Calculated properties

According to B3LYP-D4/C-PCM with no outer waters, [Au(C5H7O2)(H2O)] in aqueous solution (linear, singlet, ligand bound by 1 C; ligand, in any protonation state: acetylacetonate) has a largest harmonic wavenumber of 3795 1/cm.
At the B3LYP-D4/C-PCM with no outer waters level, [SeO2(OH)]⁻ in aqueous solution (trigonal pyramidal, singlet) shows a largest harmonic wavenumber of 3729 1/cm.
At the B3LYP-D4/C-PCM with no outer waters level, [Ti(C5H8NO2)(OH)3(H2O)] in aqueous solution (distorted octahedral, singlet, ligand bound by 1 amine N and 1 carboxyl O; ligand, in any protonation state: L-prolinate) shows a largest harmonic wavenumber of 3832 1/cm.
According to B3LYP-D4/C-PCM with no outer waters, Cu(NH3)3⁺ (aq) (trigonal planar, singlet) has a largest harmonic wavenumber of 3566 1/cm.
At the B3LYP-D4/C-PCM with no outer waters level, the CHO2 monoanion in an aqueous medium (singlet; ligand, in any protonation state: formate) shows a largest harmonic wavenumber of 2877 1/cm.
At the B3LYP-D4/C-PCM with no outer waters level, the [Fe(C3H4N2)(H2O)5]³⁺ complex in water (octahedral, sextet, ligand bound by 1 ring N, protonated at ring N; ligand, in any protonation state: pyrazole) shows a largest harmonic wavenumber of 3799 1/cm.
At the B3LYP-D4/C-PCM with no outer waters level, [Cu(C2H7NO)(H2O)4]²⁺ in aqueous solution (octahedral, doublet, ligand bound by 1 alcohol OH and 1 amine N, protonated at coordinated alcohol O; ligand, in any protonation state: ethanolamine) shows a largest harmonic wavenumber of 3840 1/cm.
At the B3LYP-D4/C-PCM with no outer waters level, aqueous [TeO(OH)2(H2O)] (seesaw, singlet) shows a largest harmonic wavenumber of 3828 1/cm.
At the B3LYP-D4/C-PCM with no outer waters level, Zn(C3H3O4)(H2O)5⁺ (aq) (octahedral, singlet, ligand bound by 1 carboxyl O, protonated at carboxyl O; ligand, in any protonation state: malonate) shows a largest harmonic wavenumber of 3828 1/cm.
At the B3LYP-D4/C-PCM with no outer waters level, aqueous [Al(C5H9NO2)(OH)(H2O)4]²⁺ (octahedral, singlet, ligand bound by 1 carboxyl O, protonated at amine N; ligand, in any protonation state: L-prolinate) shows a largest harmonic wavenumber of 3854 1/cm.
At the B3LYP-D4/C-PCM with no outer waters level, aqueous-phase C5H8O2 (singlet, protonated at C; ligand, in any protonation state: acetylacetonate) shows a largest harmonic wavenumber of 3164 1/cm.
According to B3LYP-D4/C-PCM with no outer waters, [B(HO2)2(OH)2]⁻ in aqueous solution (tetrahedral, singlet, ligand bound by 2 O, protonated at O ×2; ligand, in any protonation state: peroxide) has a largest harmonic wavenumber of 3821 1/cm.
According to B3LYP-D4/C-PCM with no outer waters, [Nb(O2)2(OH)(H2O)3] in aqueous solution (distorted dodecahedral, singlet, ligand bound by 4 O; ligand, in any protonation state: peroxide) has a largest harmonic wavenumber of 3820 1/cm.
At the B3LYP-D4/C-PCM with no outer waters level, [As(H3SiO4)(OH)2] in aqueous solution (trigonal pyramidal, singlet, ligand bound by 1 O, protonated at O ×3; ligand, in any protonation state: silicate) shows a largest harmonic wavenumber of 3811 1/cm.
According to B3LYP-D4/C-PCM with no outer waters, [PbCl2(H2O)] in aqueous solution (trigonal pyramidal, singlet) has a largest harmonic wavenumber of 3814 1/cm.
At the B3LYP-D4/C-PCM with no outer waters level, the [Ru(C3H10N2)(H2O)4]³⁺ complex in water (octahedral, doublet, ligand bound by 2 amine N; ligand, in any protonation state: 1,3-diaminopropane) shows a largest harmonic wavenumber of 3793 1/cm.